Computed values

Q: What does GGA-PBEsol give for Ta2NbPN2 [Pm]?
A: The unit-cell edge length a is 5.511 Å, the length of lattice vector b is 2.971 Å, the lattice parameter c is 5.536 Å, the density ρ is 10.84 g/cm^3, the average nearest-neighbor distance is 2.139 Å and the angle between the a and c axes of the conventional cell is 119.7 deg.

Task: estimate the GGA-PBE result for TiSiC2 [P6_3mc] ((11-20) biaxial strain, ε = -1.6%) (remark: doubtful: the k-points may have missed a band edge, or a crossing of bands).
Answer: effective mass of electrons 0.67 m_e

Task: estimate the PET-MAD-S 1.6 (machine-learned potential) result for rock-salt ScN [Fm-3m].
Answer: polycrystalline P-wave velocity 9.947 km s⁻¹, isotropic aggregate V_S 6.266 km s⁻¹ and Debye temperature (elastic) 916.9 K
In the lab, it shows a Debye temperature of 721 K.

Task: estimate the PBE+D3(BJ) result for ZnAl2SiO6 [P-3m1].
Answer: cell volume per atom 10 Å3/atom

Task: estimate the PET-OMat-S (machine-learned potential) result for antiperovskite Mn3PdN (remark: not the ground state).
Answer: polycrystalline P-wave velocity 5.222 km s⁻¹, isotropic aggregate V_S 2.283 km s⁻¹ and Debye temperature (elastic) 333.5 K

Task: estimate the GGA-PBEsol result for LiCoOSe [R3m] (at 3 GPa) (remark: without LO-TO splitting).
Answer: highest-frequency Γ mode without LO–TO splitting 415 cm⁻¹

Task: estimate the PET-OMat-S (machine-learned potential) result for Co2Ni2AlSi7 [Fmm2].
Answer: softest optical mode frequency at q = 0 (negative if unstable) 155.9 cm⁻¹

Q: What does HSE06 give for iron monosilicide [P6_3/mmc] (NiAs-type before relaxation) (remark: doubtful)?
A: The magnetic moment is 1.0 Bohr magnetons per atom.
In experiments on FeSi (phase not stated), the saturation moment per atom is 0.1 μB (5 K, disordered alloy, per Fe atom, magnetisation measurements).

Q: What does PET-MAD-S 1.6 (machine-learned potential) give for TlInSSe [P4/mmm] ((100) biaxial strain, ε = +3.6%)?
A: The E_strain is 14.73 meV/atom and the average in-plane stress (σ_xx + σ_yy)/2 (tensile > 0) is 2.582 GPa.

Task: estimate the LDA result for Ba3ZrHf2O9 [P4/mmm].
Answer: density ρ 7.899 g/cm^3, average nearest-neighbor distance 2.231 Å, unit-cell edge length a 4.128 Å, lattice parameter c 12.39 Å and mean Ba-site bond distance (CN = 12) 2.919 Å

Task: estimate the SCAN result for La3AlB [Pm-3m].
Answer: DOS within ~0.2 eV of E_F 0.976 states/eV per atom

Q: What does GGA-PBEsol give for InGa3As3Sb [Amm2] ([010]–[100] shear strain: +4.5%)?
A: The average nearest-neighbor distance is 2.502 Å, the minimum distance from Ga to its nearest neighbors is 2.461 Å and the maximum distance from Ga to its first-shell neighbors is 2.640 Å.